Simulation summary

- tetragonal germanium oxide, vacancy-H pair (V_Ge–H_i), charge -3, atom: Ge with 6 O at 1.76 to 2.00 Å, 2.7 Å from the defect: DFT (r2SCAN) Bader charge of Ge (ground state) 2.58 e, change in the Bader charge of Ge (from the perfect crystal) 0.00 e
- diamond-cubic Ge (space group Fd-3m), B on Ge's site, at the measured lattice, charge -1, atom: Ge with 1 B at 2.14 Å and 3 Ge at 2.48 to 2.49 Å, 2.1 Å from the defect: DFT (r2SCAN) Bader charge of Ge (ground state) 0.12 e, change in the Bader charge of Ge (from the perfect crystal) 0.12 e
- Si0.5Ge0.5(100)-(2×1):H with one H per dimer atom, surface Ge atom (bonded to 3 Ge, and to Ru of the adsorbate; 1.2 Å below the adsorbate-free surface's top heavy atom) beside reacted RuO4 (split into O3Ru (on Ge and Si) and O (on Si)), at a coverage of 0.82/nm²: r²SCAN on r²SCAN+rVV10 geometries (remark: one random arrangement of the alloy; other products may be lower) Bader charge of Ge (ground state) 0.15 e, Bader charge of Ge (with the core hole, counting its charge) -0.18 e